Simulation summary

HfTi$_2$Si$_3$ (space group C2) was studied in RPA@r2SCAN, where its energy of mixing from TiSi and HfSi in the Cmcm structure equals 17.35 meV/atom.